Calculated properties

We ran GGA-PBEsol on a lead dopant on a silver site (site 6 of 7) in Pd$_{5}$Ag$_{7}$Sn$_{3}$Sb (Pm, monoclinic) (site fraction 1/14) and found that its energy of substitution is 0.75 eV.
We ran DFT-LDA on an arsenic dopant on a nitrogen site (next to 4 Al) in Ga$_{2}$Al$_{3}$N$_{4}$P (I$\bar{4}$m2, tetragonal) (site fraction 1/20) (remark: doubtful: it includes the strain energy of another functional's geometry) and found that its energy of substitution is 4.45 eV.
When a bromine dopant on a tellurium site in tetradymite (Bi$_{2}$Te$_{2}$S) (site fraction 1/14) is calculated with r²SCAN+D3(BJ), the energy of substitution is -0.23 eV.
We ran HSE06 hybrid DFT on a platinum dopant on a nickel site in NiGa$_{5}$ (I4/mcm, tetragonal) (site fraction 1/4) and found that its energy of substitution is -1.06 eV.
We ran GGA-PBEsol on a copper dopant on a magnesium site in MgZn$_{3}$SSe$_{3}$ (Cm, monoclinic) (site fraction 1/4) and found that its energy of substitution is 2.79 eV.
When W substituting for Sn in Cu2ZnSnSe4 (I-42m) (1 in 4) is calculated with GGA-PBEsol (remark: doubtful), the energy of substitution is 2.14 eV.
When Ni substituting for Co in Heusler NbCo2Al (Fm-3m) (1 in 16) is calculated with GGA-PBEsol, the energy of substitution is 0.19 eV.
When I substituting for Te in MoCu3Te4 (P-43m) (1 in 16) is calculated with SG4, the energy of substitution is 0.61 eV.
When an aluminum dopant on a silver site in φ-AgIn$_{2}$ (I4/mcm, tetragonal) (site fraction 1/8) is calculated with MACE-MPA-0 (machine-learned potential), the energy of substitution is 0.31 eV.
We ran PET-MAD-S 1.6 (machine-learned potential) on a bismuth dopant on a germanium site (next to 4 Si) in ordered Si$_{0.5}$Ge$_{0.5}$ (P$\bar{4}$m2, tetragonal) (site fraction 1/32) and found that its energy of substitution is 1.45 eV.
When a scandium dopant on a titanium site (next to 4 Bi and 8 Ti) in Ti$_{7}$Bi (I4/mmm, tetragonal) (site fraction 1/28) is calculated with GGA-PBEsol (remark: doubtful: it relaxed to a cell whose proportions differ from the given one's by over 8%), the energy of substitution is -0.36 eV.
When Ag substituting for Sr in SrV2O6 (C2/m) (1 in 6) is calculated with r²SCAN+D3(BJ) (remark: doubtful: it includes the strain energy of another functional's geometry), the energy of substitution is 7.52 eV.
We ran MS-B86bl on a gold dopant on a bismuth site in Sc$_{4}$GeCBi (P2$_{1}$/m, monoclinic) (site fraction 1/4) (remark: doubtful: it includes the strain energy of another functional's geometry) and found that its energy of substitution is -0.37 eV.
We ran r²SCAN+SOC on Al substituting for Pt in PtSi2 (Fm-3m) (1 in 16) and found that its energy of substitution is 3.23 eV.
We ran PET-MAD-S 1.6 (machine-learned potential) on Mg substituting for In (next to 3 P and 1 Sb) in In2GaP2Sb (Cm) (1 in 12) and found that its energy of substitution is -0.43 eV.
When a silicon dopant on an aluminum site in PtCu$_{2}$Al (I$\bar{4}$m2, tetragonal) (site fraction 1/8) is calculated with PET-OMat-S (machine-learned potential), the energy of substitution is 0.83 eV.
When an arsenic dopant on a selenium site (6-fold site) in ScAgSe$_{2}$ (R3m, rhombohedral) (site fraction 1/14) is calculated with HSE06 hybrid DFT (remark: doubtful: the run may have ended in a false, metastable or unconverged electronic or spin state), the energy of substitution is 2.15 eV.
We ran r2SCAN meta-GGA on a carbon dopant on a nitrogen site (site 2 of 2) in Hf$_{5}$N$_{4}$ (R$\bar{3}$m, rhombohedral) (site fraction 1/16) (remark: doubtful) and found that its energy of substitution is 1.07 eV.
We ran r²SCAN+rVV10 on an oxygen dopant on a nitrogen site (next to 1 Ge and 3 Si) in ZrGe$_{2}$Si$_{3}$N$_{8}$ (Imm2, orthorhombic) (site fraction 1/16) (remark: doubtful: it includes the strain energy of another functional's geometry) and found that its energy of substitution is -0.86 eV.
When a bromine dopant on a sulfur site (next to 3 Nb) in NbPtS$_{4}$ (P$\bar{3}$m1, trigonal) (site fraction 1/16) is calculated with DFT-LDA (remark: doubtful: it includes the strain energy of another functional's geometry), the energy of substitution is -0.39 eV.
We ran r²SCAN+D4+SOC on S substituting for Te (site 1 of 5) in MgCd5SeTe5 (Pm) (1 in 10) (remark: doubtful: it includes the strain energy of another functional's geometry) and found that its energy of substitution is -0.50 eV.
When a tin dopant on an aluminum site (12-fold site) in Co$_{5}$Al$_{6}$ (C2/m, monoclinic) (site fraction 1/18) is calculated with HSE06 hybrid DFT, the energy of substitution is 1.23 eV.
When an indium dopant on a tungsten site (6-fold site) in a sheet of WSTe (site fraction 1/12) is calculated with r2SCAN meta-GGA, the energy of substitution is 2.90 eV.
We ran r2SCAN meta-GGA on a tantalum dopant on a gallium site in B2 CoGa (site fraction 1/16) (remark: doubtful: the cells may be in different spin or electronic states, so their differences needn't come from the stated change) and found that its energy of substitution is -0.90 eV.
When a silicon dopant on an antimony site in A15 V$_{3}$Sb (site fraction 1/8) is calculated with r2SCAN meta-GGA, the energy of substitution is -0.86 eV.
When an aluminum dopant on a niobium site in scheelite lanthanum orthoniobate (site fraction 1/8) is calculated with N12 (remark: doubtful: it includes the strain energy of another functional's geometry), the energy of substitution is 5.18 eV.
We ran r2SCAN meta-GGA on a silver dopant on a palladium site (site 2 of 5) in HfPd$_{12}$In$_{3}$ (P4/mmm, tetragonal) (site fraction 1/24) and found that its energy of substitution is 0.23 eV.
When Sn substituting for V in V3Cr4 (R-3) (1 in 12) is calculated with N12 (remark: doubtful: it includes the strain energy of another functional's geometry), the energy of substitution is 1.10 eV.
When a scandium dopant on a tantalum site (next to 5 Ta and 3 W) in Ta$_{4}$W$_{3}$ (R$\bar{3}$m, rhombohedral) (site fraction 1/16) is calculated with GGA-PBEsol, the energy of substitution is 1.03 eV.
When a mercury dopant on a gallium site (4-fold site) in La$_{2}$Pd$_{4}$Ga$_{3}$Si (C222, orthorhombic) (site fraction 1/9) is calculated with r2SCAN meta-GGA, the energy of substitution is 1.02 eV.
We ran GGA-PBEsol on a molybdenum dopant on a vanadium site in Zr$_{2}$VCN$_{2}$ (P3m1, trigonal) (site fraction 1/4) and found that its energy of substitution is 0.96 eV.
We ran PET-OMAD-S (machine-learned potential) on a silver dopant on a gold site (site 1 of 3) in Ca$_{3}$Au$_{4}$ (R$\bar{3}$, rhombohedral) (site fraction 1/16) and found that its energy of substitution is 0.80 eV.